aqueous conversion of [Mg(C5H7O2)(H2O)4]⁺ (octahedral, singlet, ligand bound by 2 carbonyl O) to [Mg(C5H7O2)(H2O)3]⁺ (trigonal bipyramidal, singlet, ligand bound by 2 carbonyl O), balanced by liquid water; ligand, in any protonation state: acetylacetonate
functional: r2SCAN-D4/SMD//B3LYP-D4 with no outer waters
remark: not checked against measurements
standard Gibbs energy change at 25 °C: 13.4 kJ/mol